{"compound": "ZnInGaTeSe3", "space_group": "P1", "method": "r2SCAN+rVV10", "effective mass of electrons [m_0]": 0.17}
{"compound": "Ba2AgZn6Al", "space_group": "C2/m, monoclinic", "method": "r2SCAN", "elastic stiffness C46 [GPa]": -7.5}